Simulation summary

With HSE06 hybrid DFT, we obtain for Ga substituting for Ge in LaZrGe (I4/mmm, #139) (sublattice concentration 1/10) (remark: doubtful: it includes the strain energy of another functional's geometry) a substitution energy of 0.94 eV.
With r2SCAN meta-GGA, we obtain for Au substituting for Co (next to 10 Co and 2 Cu) in Co$_{6}$Cu (C2/m, #12) (sublattice concentration 1/30) a substitution energy of 0.92 eV.
Calculations on Y substituting for Nd in NdPt2 (Fd-3m) (1 in 8) with DFT (PBEsol) yield a substitution energy of -0.20 eV.
Calculations on Ca substituting for Sr in rock-salt strontia (Fm$\bar{3}$m, #225) (sublattice concentration 1/16) with r2SCAN meta-GGA yield a substitution energy of -0.24 eV.
Calculations on Sb substituting for Bi (site 3 of 3) in Bi$_{3}$InTe$_{6}$ (Cm, #8) (sublattice concentration 1/9) with HSE06+D3(BJ) (remark: doubtful: it includes the strain energy of another functional's geometry) yield a substitution energy of 0.34 eV.
With DFT (PBEsol), we obtain for Al substituting for Zn (site 4 of 6) in MgZn$_{3}$S$_{2}$Se$_{2}$ (P3m1, #156) (sublattice concentration 1/18) (remark: doubtful) a substitution energy of 0.79 eV.
Calculations on W substituting for Mo in TiMoAl$_{4}$ (I$\bar{4}$m2, #119) (sublattice concentration 1/4) with HSE06 hybrid DFT yield a substitution energy of 0.68 eV.
With rVV10, we obtain for Se substituting for S (site 1 of 8) in TaW2MoS8 (Cm) (1 in 32) (remark: doubtful: it relaxed to a cell whose proportions differ from the given one's by over 8%) a substitution energy of 0.58 eV.
With PET-OMAD-S+D3(BJ) (machine-learned potential), we obtain for P substituting for S (next to 4 Zn) in MgZn5S3Te3 (P3m1) (1 in 9) a substitution energy of 1.76 eV.
With PET-MAD-S 1.6 (machine-learned potential), we obtain for Zn substituting for Si (next to 1 Ge, 4 Mo, 4 Si and 1 W) in W$_{2}$MoGe$_{3}$Si$_{3}$ (Fmm2, #42) (sublattice concentration 1/12) a substitution energy of 1.05 eV.
Calculations on As substituting for S (site 2 of 2) in Ag$_{2}$ZnSnS$_{3}$Te (P1, #1) (sublattice concentration 1/15) with SevenNet-l3i5 (machine-learned potential) yield a substitution energy of 1.08 eV.
With r2SCAN+SOC, we obtain for Sn substituting for Zr (site 1 of 2) in Zr2Ti3NbN6 (P3m1) (1 in 8) a substitution energy of 6.50 eV.
Calculations on Al substituting for Ga in MgPd$_{2}$Ga (P6$_{3}$/mmc, #194) (sublattice concentration 1/8) with DFT (PBEsol) yield a substitution energy of -0.28 eV.
With r2SCAN meta-GGA, we obtain for Be substituting for Pd in B2 PdIn (sublattice concentration 1/16) (remark: doubtful) a substitution energy of 2.32 eV.
With DFT (PBEsol), we obtain for Sn substituting for Fe (next to 8 Fe) in Fe3Si (Fm-3m) (1 in 24) a substitution energy of 2.02 eV.
With MACE-MPA-0 (machine-learned potential), we obtain for Au substituting for Ru in YRuP (P$\bar{6}$2m, #189) (sublattice concentration 1/9) a substitution energy of 0.46 eV.
With AM05, we obtain for Ta substituting for Ti in Ti$_{2}$MoSb (P4/mmm, #123) (sublattice concentration 1/16) (remark: doubtful: it includes the strain energy of another functional's geometry) a substitution energy of 0.68 eV.
Calculations on Mg substituting for Ti (next to 1 C) in Ti$_{3}$GaC (C2/m, #12) (sublattice concentration 1/18) with DFT (PBEsol) yield a substitution energy of 1.18 eV.
Calculations on Se substituting for S (5-fold site) in Y$_{3}$In$_{3}$TiS$_{8}$ (R$\bar{3}$m, #166) (sublattice concentration 1/16) with r2SCAN+D3(BJ) yield a substitution energy of 0.38 eV.
Calculations on Fe substituting for Ge in NiIn$_{2}$GeO$_{6}$ (R3, #146) (sublattice concentration 1/4) with DFT (PBEsol) (remark: doubtful: the cell isn't fully relaxed) yield a substitution energy of 1.79 eV.
Calculations on Li substituting for Si (site 2 of 3) in Nb5Si3 (Fmmm) (1 in 12) with HSE06 hybrid DFT (remark: doubtful) yield a substitution energy of 2.68 eV.
With r2SCAN+SOC, we obtain for Sn substituting for Al (8-fold site) in NbRh2Al3 (P4/mmm) (1 in 12) (remark: doubtful: it includes the strain energy of another functional's geometry) a substitution energy of 2.34 eV.
With DFT-LDA, we obtain for In substituting for Mg (2-fold site) in BaMg$_{5}$Au$_{2}$ (Immm, #71) (sublattice concentration 1/20) (remark: doubtful: it includes the strain energy of another functional's geometry) a substitution energy of -0.21 eV.
Calculations on vanadium substituting for Ti in TiNb$_{2}$Mo$_{5}$ (I4/mmm, #139) (sublattice concentration 1/4) with r2SCAN meta-GGA yield a substitution energy of 0.03 eV.